Calculated properties

We ran vdW-DF on HfTi₂NbSi₄ [Pmmm] and found that its mean density of states in a window of roughly ±0.2 eV centred on E_F is 0.571 states/eV per atom. We ran DFT-LDA on EuMg₂Bi₂ [P3̄m1] (+2.4% biaxial strain in the (0001) plane, other dimensions held) and found that its mean density of states in a window of roughly ±0.2 eV centred on E_F is 0.834 states/eV per atom, its spin polarization ratio near the Fermi energy is 97.19 % and its maximum site-projected spin moment is 6.831 μ_B.